We ran r²SCAN on ordered Mo₀.₅W₀.₅Cr₅ [No. 51] (2/2 superlattice) and found that its mean distance from W to its 8 nearest neighbours is 2.539 Å.